Calculated properties

At the r²SCAN level, Mn2Te3 (P21/m, no. 11) shows a Mn 3d projected DOS at the Fermi level (states/eV per Mn atom) of 0.17, a Te 5s projected DOS at the Fermi level (states/eV per Te atom) of 0.007 and a Te 5p projected DOS at the Fermi level (states/eV per Te atom) of 0.53.
At the r²SCAN level, IrPd2Al4 (Cmmm, no. 65) shows an Ir 5d projected DOS at the Fermi level (states/eV per Ir atom) of 0.32, a Pd 4d projected DOS at the Fermi level (states/eV per Pd atom) of 0.16 and an Al 3p projected DOS at the Fermi level (states/eV per Al atom) of 0.23.
According to r²SCAN, Ru3Ir5 (Cmmm, no. 65) has a Ru 4d projected DOS at the Fermi level (states/eV per Ru atom) of 1.13 and an Ir 5d projected DOS at the Fermi level (states/eV per Ir atom) of 0.76.
At the r²SCAN level, MoCoNi2 (I-4m2) shows a Mo 4d projected DOS at the Fermi level (states/eV per Mo atom) of 0.84, a Co 3d projected DOS at the Fermi level (states/eV per Co atom) of 0.51 and a Ni 3d projected DOS at the Fermi level (states/eV per Ni atom) of 0.50.
According to r²SCAN, CaIrO3 (calcium iridate) (R-3, no. 148) has a Ca 3d projected DOS at the Fermi level (states/eV per Ca atom) of 0.009, an Ir 5d projected DOS at the Fermi level (states/eV per Ir atom) of 0.24 and an O 2p projected DOS at the Fermi level (states/eV per O atom) of 0.045.
At the r²SCAN level, ordered HfNiCuIn0.5Al0.5 (P-4m2, no. 115) shows a Hf 5d projected DOS at the Fermi level (states/eV per Hf atom) of 0.65, a Ni 3d projected DOS at the Fermi level (states/eV per Ni atom) of 0.43, a Cu 3d projected DOS at the Fermi level (states/eV per Cu atom) of 0.13, an In 5s projected DOS at the Fermi level (states/eV per In atom) of 0.012, an In 5p projected DOS at the Fermi level (states/eV per In atom) of 0.19 and an Al 3p projected DOS at the Fermi level (states/eV per Al atom) of 0.27.
At the r²SCAN level, PuOs4P12 (Im-3, no. 204) shows a Pu 6d projected DOS at the Fermi level (states/eV per Pu atom) of 0.027, a Pu 5f projected DOS at the Fermi level (states/eV per Pu atom) of 1.62, an Os 5d projected DOS at the Fermi level (states/eV per Os atom) of 0.088 and a P 3p projected DOS at the Fermi level (states/eV per P atom) of 0.042.
According to r²SCAN, Y3Mg3Rh2Ir (P-62m, no. 189) has an Y 4d projected DOS at the Fermi level (states/eV per Y atom) of 0.67, a Rh 4d projected DOS at the Fermi level (states/eV per Rh atom) of 0.30 and an Ir 5d projected DOS at the Fermi level (states/eV per Ir atom) of 0.25.
According to r2SCAN+rVV10, La4As2N2Se (C2/m, no. 12) has a La 5d projected DOS at the Fermi level (states/eV per La atom) of 0.025, a La 4f projected DOS at the Fermi level (states/eV per La atom) of 0.008, an As 4s projected DOS at the Fermi level (states/eV per As atom) of 0.001, an As 4p projected DOS at the Fermi level (states/eV per As atom) of 0.083, a N 2p projected DOS at the Fermi level (states/eV per N atom) of 0.018 and a Se 4p projected DOS at the Fermi level (states/eV per Se atom) of 0.001.
According to r²SCAN, BaAuAl2Si (I4mm, no. 107) has a Ba 5d projected DOS at the Fermi level (states/eV per Ba atom) of 0.40, an Au 5d projected DOS at the Fermi level (states/eV per Au atom) of 0.068, an Al 3p projected DOS at the Fermi level (states/eV per Al atom) of 0.30 and a Si 3p projected DOS at the Fermi level (states/eV per Si atom) of 0.18.
According to r2SCAN+U+rVV10, FeBr2F2 (Cmmm, no. 65) has a Fe 3d projected DOS at the Fermi level (states/eV per Fe atom) of 0.065, a Br 4p projected DOS at the Fermi level (states/eV per Br atom) of 0.25 and a F 2p projected DOS at the Fermi level (states/eV per F atom) of 0.002.
According to r²SCAN, Sr2IrPt3Si4 (P-4m2, no. 115) has a Sr 4d projected DOS at the Fermi level (states/eV per Sr atom) of 0.36, an Ir 5d projected DOS at the Fermi level (states/eV per Ir atom) of 0.46, a Pt 5d projected DOS at the Fermi level (states/eV per Pt atom) of 0.22 and a Si 3p projected DOS at the Fermi level (states/eV per Si atom) of 0.32.
According to r²SCAN, CaSc2Ru (P4/mmm, no. 123) has a Ca 3d projected DOS at the Fermi level (states/eV per Ca atom) of 0.67, a Sc 3d projected DOS at the Fermi level (states/eV per Sc atom) of 0.36 and a Ru 4d projected DOS at the Fermi level (states/eV per Ru atom) of 0.16.
At the r²SCAN level, Sc4PdPt2Ag (R-3m, no. 166) shows a Sc 3d projected DOS at the Fermi level (states/eV per Sc atom) of 0.59, a Pd 4d projected DOS at the Fermi level (states/eV per Pd atom) of 0.25, a Pt 5d projected DOS at the Fermi level (states/eV per Pt atom) of 0.19 and an Ag 4d projected DOS at the Fermi level (states/eV per Ag atom) of 0.056.
According to r²SCAN, LaAg8Se6 (R-3, no. 148) has an Ag 4d projected DOS at the Fermi level (states/eV per Ag atom) of 0.18, a La 5d projected DOS at the Fermi level (states/eV per La atom) of 0.11, a La 4f projected DOS at the Fermi level (states/eV per La atom) of 0.18 and a Se 4p projected DOS at the Fermi level (states/eV per Se atom) of 0.84.
At the r²SCAN level, Sr2Pd6Ge3 (P-62m, no. 189) shows a Sr 4d projected DOS at the Fermi level (states/eV per Sr atom) of 0.24, a Pd 4d projected DOS at the Fermi level (states/eV per Pd atom) of 0.25, a Ge 4s projected DOS at the Fermi level (states/eV per Ge atom) of 0.030 and a Ge 4p projected DOS at the Fermi level (states/eV per Ge atom) of 0.56.